## Pt substituting for Mo in amorphous Mo₂C, arithmetic mean over sites
r2SCAN results
remark: a learned potential made the glass
Bader charge of Pt: -0.89 e
atomic volume of Pt from Bader analysis: 18.1 Å3
on-site magnetic moment of Pt: 0 Bohr magnetons
nearest-neighbor distance of Pt: 2.23 Å

## bare (110)-oriented tungsten surface, Pt atom (bonded to 4 C, and to 4 W of the surface) of intact adsorbed Pt(MeCp)Me3, at a coverage of 0.88/nm²
r²SCAN on r²SCAN+rVV10 geometries results
remark: partly dissociated, with a bond stretched by over 18%; at best metastable, as a reacted form is lower
ground-state QTAIM charge of Pt: -0.12 e
final-state Bader charge of Pt, including the core-hole charge: -0.18 e
adsorbate Bader electron gain in the core-hole state (overstates charge transfer): 0.91

## IrSi (Pnma), platinum substituting for iridium (Pt_{Ir})
r2SCAN results
Bader charge on Pt: -1.18 e
atomic magnetic moment of platinum: 0 Bohr magnetons
defect relaxation volume: 1.4 Å3
shortest platinum-silicon distance: 2.42 Å
shortest platinum-iridium distance: 2.79 Å

## VN (P-6m2), Pt migration by the vacancy mechanism, on V's site, paired with a vacancy of V
r2SCAN results
remark: a structure wasn't relaxed in its final electronic state
Bader charge on Pt in the most stable configuration: 0.37 e
magnetic moment of Pt in the lowest-energy state: 0.01 Bohr magnetons
relaxation volume Ω_rel of the lowest-energy state: 3.8 Å3
shortest Pt–N interatomic distance in the most stable configuration: 2.03 Å

## m-HfO₂(010) sandwiched by Pt(111) electrodes, Pt atom (bonded to 1 H at 1.76 Å and 9 Pt at 2.73 to 2.86 Å; bonded to the added H; 2.0 Å into the electrode from the electrode's outer plane) at interstitial H (3.8 Å into the electrode from the electrode's outer plane) in a stack
r2SCAN results
remark: one small model of the interface; a lower structure may be missing
ground-state QTAIM charge of Pt: 0.01 e

## MoC (P6̄m2), platinum substituting for carbon (Pt_{C})
r2SCAN results
Bader charge on Pt: -0.75 e
atomic magnetic moment of platinum: 0 Bohr magnetons
defect relaxation volume: 16.2 Å3
shortest platinum-molybdenum distance: 2.34 Å
shortest platinum-carbon distance: 2.44 Å

## an extra Pt atom in amorphous MoN, relaxed from the largest voids, mean over sites
r2SCAN results
remark: a learned potential made the glass
electrons lost by Pt at its resting site (Bader analysis): -0.40 e
VB(Pt), relaxed site: 19.2 Å3
Pt magnetic moment at the energy minimum: 0 Bohr magnetons
relaxed NN distance around Pt: 2.19 Å